Calculated properties

* tetragonal copper oxide Cu₂O (No. 96): r2SCAN+rVV10 ΔE (vs. Pn3̄m phase) 143.0 meV/atom